Simulation summary

NaBr(110) on top of AgGaS₂(101), coincidence cell 2
functional: r2SCAN+rVV10
work per unit area to separate the interface into two free surfaces: 0.497 J m⁻²
smallest cross-interface atomic separation: 2.55 angstrom
interfacial dipole shift: -1.45 eV